DFT results

Task: estimate the HSE12 result for AlB$_{2}$P$_{2}$As (I$\bar{4}$m2).
Answer: theoretical minimum direct band gap 1.714 eV and harmonic mean of the directional hole effective masses 0.293 m₀

Q: What does HSE06 give for the MgLaZn$_{2}$In(100) surface (I$\bar{4}$m2) (6.6-Å-thick slab)?
A: The theoretical bandgap is 0.00 eV.

Q: What does MS-B86bl give for Li-site P in antifluorite Li$_{2}$O (1 out of 32) (remark: doubtful: it includes the strain energy of another functional's geometry)?
A: The substitution energy E$_{sub}$ is 4.69 eV.

Task: estimate the HSE06 result for a neutral Ge-site vacancy (site 7 of 9) in ordered Sn$_{0.0625}$Ge$_{0.5625}$Si$_{0.375}$ (R3m) (periodic cell with 48 atoms).
Answer: theoretical gap between the highest occupied and lowest unoccupied levels 0.000 eV

Task: estimate the HSE06 result for a neutral P-site vacancy (site 5 of 5) in Ba$_{2}$P$_{7}$I (P2$_{1}$/m) (40-atom supercell, referenced to the pure elements) (remark: doubtful: it includes the strain energy of another functional's geometry).
Answer: formation energy E$_{f}$ 2.24 eV

Q: What does HISS give for the AgPbSeF(101) surface (P4/nmm) (11.2-Å-thick slab)?
A: The theoretical minimum direct band gap is 2.100 eV.

Q: What does MACE-MPA-0 (machine-learned potential) give for the SrSnS$_{2}$(010) surface (Cm) (8.8-Å-thick slab)?
A: The surface energy σ is 0.27 J/m2.

Q: What does PBEsol give for Pt-site Au in L12 Pt$_{3}$Ag (1 out of 24)?
A: The electronic density of states near the Fermi level (within about 0.4 eV) is 0.866 states/eV per atom.

Q: What does HSE06 give for Ta-site Ag in Ba$_{2}$LaTaO$_{6}$ (C2/m) (1 out of 4)?
A: The theoretical gap between the highest occupied and lowest unoccupied levels is 2.086 eV.

Task: estimate the r²SCAN result for PdTeSe (P2$_{1}$/m).
Answer: electronic density of states near the Fermi level (within about 0.4 eV) 0.434 states/eV per atom

Task: estimate the r²SCAN result for the ordered BeHg$_{0.5}$Zn$_{1.5}$S$_{3}$(100) surface (C2) (11.1-Å-thick slab).
Answer: EA 3.65 eV

Task: estimate the r²SCAN+D4 result for a neutral P-site vacancy (site 1 of 2) in P$_{2}$S$_{7}$ (P$\bar{1}$) (periodic cell with 36 atoms).
Answer: theoretical gap between the highest occupied and lowest unoccupied levels 0.861 eV